At the DFT (r2SCAN) level, V_O with added F near the a-ZrO$_2$/a-Al$_2$O$_3$ interface (in the amorphous Al$_2$O$_3$, 1.9 Å away from interface 1) (remark: one site in one model; a lower structure may be missing; not checked against measurements) shows a binding energy of F relative to a free F atom (positive if bound), Fermi level at the VBM of amorphous ZrO$_2$ of 2.69 eV and a dissociation energy for release of a free F atom, E$_F$ at midgap of a-ZrO$_2$ of 4.69 eV. According to hybrid DFT (HSE06), V_O + F near the interface of o-Hf$_{0.5}$Zr$_{0.5}$O$_2$(100) on amorphous SiO$_2$ (in the amorphous SiO$_2$, 1.9 Å away from interface 1) (remark: one site in one model; not checked against measurements) has an energy gain on capture of a free F atom (positive if bound) without change of the charge state +1 of 6.30 eV, an energy gain on capture of a free F atom (positive if bound) without change of the charge state 0 of 2.92 eV, a binding energy (positive if bound) relative to a free F atom (Fermi level at mid-gap of orthorhombic Hf0.5Zr0.5O2) of 4.66 eV and a binding energy (positive if bound) relative to a free F atom (Fermi level at the CBM of orthorhombic Hf0.5Zr0.5O2) of 6.34 eV. According to hybrid DFT (HSE06), a silicon dangling bond back-bonded to three N atoms with an F atom added, near the interface of Si$_3$N$_4$ on the polar faces of GaN (1.0 Å inside the a-Si$_3$N$_4$ layer, measured from interface 2 with the N-face (000$\bar{1}$) of GaN) (remark: one site in one model; the site was built around H, so may be tight; a lower structure may be missing; not checked against measurements) has an energy gain on capture of a free F atom (positive if bound) without change of the charge state 0 of 6.60 eV, a fluorine binding energy referenced to the free atom (Fermi energy at the GaN valence-band maximum, positive if favourable) of 4.47 eV, a fluorine binding energy referenced to the isolated atom (Fermi energy at the center of the GaN bandgap, positive if favorable) of 5.15 eV and a binding energy relative to an isolated F atom with the Fermi level at the conduction band minimum of GaN (positive = bound) of 6.60 eV. At the hybrid DFT (HSE06) level, an N vacancy with added F near the interface of Al2O3 on GaN(0001) (1.5 Å into the GaN from interface 1, the Ga face, (0001), of GaN against Al2O3) (remark: one site in one model; the defect moves or rebonds away from this site; includes a wider rearrangement of the stack; its depth differs with its charge; not checked against measurements) shows a binding energy relative to an isolated F atom with the Fermi level at the conduction band minimum of GaN (positive = bound) of 4.22 eV. According to hybrid DFT (HSE06), a nitrogen dangling bond with two Si neighbours and one Ga neighbour plus an added F atom, near the interface of Si$_3$N$_4$ grown on the polar faces of Al$_{0.25}$Ga$_{0.75}$N (1.1 Å into a-Si$_3$N$_4$ from interface 1, where Si$_3$N$_4$ meets the metal-polar (0001) face of Al$_{0.25}$Ga$_{0.75}$N) (remark: one site in one model; the site was built around H, so may be tight; a lower structure may be missing; the passivant doesn't stay bonded at the defect; the defect moves or rebonds away from this site; not checked against measurements) has an energy gain on capture of a free F atom (positive if bound) without change of the charge state -1 of 1.14 eV, a fluorine binding energy referenced to the isolated atom (Fermi energy at the center of the Al$_{0.25}$Ga$_{0.75}$N bandgap, positive if favorable) of 1.14 eV and a binding energy relative to an isolated F atom with the Fermi level at the conduction band minimum of Al$_{0.25}$Ga$_{0.75}$N (positive = bound) of 2.46 eV. At the hybrid DFT (HSE06) level, C on O's site with added F near the interface of amorphous HfO2 on amorphous InGaZnO4 (3.1 Å into the amorphous InGaZnO4 from interface 1) (remark: one site in one model; includes a wider rearrangement of the stack; an unsure charge correction; not checked against measurements) shows a binding energy of F relative to a free F atom (positive if bound), Fermi level at the VBM of amorphous InGaZnO$_4$ of 1.53 eV, a dissociation energy for release of a free F atom, E$_F$ at midgap of a-InGaZnO$_4$ of 2.84 eV and an energy gain on capture of a free F atom (positive if bound), Fermi level at the a-InGaZnO$_4$ conduction band minimum of 4.15 eV. At the DFT (r2SCAN) level, a Si dangling bond (backed by two C and one N) with an added F near the nitrided SiO$_2$/4H-SiC(11$\bar{2}$0) interface (0.7 Å into the 4H-SiC from interface 2) (remark: one site in one model; the site was built around H, so may be tight; a lower structure may be missing; not checked against measurements) shows an energy gain on capture of a free F atom (positive if bound) without change of the charge state 0 of 6.65 eV, a binding energy of F relative to the gas-phase atom (Fermi energy at the valence-band maximum of 4H-SiC, positive if favourable) of 5.72 eV, a binding energy with respect to free atomic fluorine for a mid-gap Fermi level in 4H-SiC (positive means favourable) of 6.65 eV and a fluorine binding energy referenced to the isolated atom in the n-type limit (Fermi energy at the CBM of 4H-SiC, positive if favorable) of 6.43 eV. According to DFT (r2SCAN), near-interface N_O plus F in an a-SiO$_2$/a-InGaZnO$_4$ stack (in the amorphous InGaZnO$_4$, 6.5 Å away from interface 1) (remark: one site in one model; includes a wider rearrangement of the stack; its depth differs with its charge; not checked against measurements) has an energy gain on capture of a free F atom (positive if bound) without change of the charge state +1 of 4.23 eV and an energy gain on capture of a free F atom (positive if bound) without change of the charge state 0 of 3.47 eV.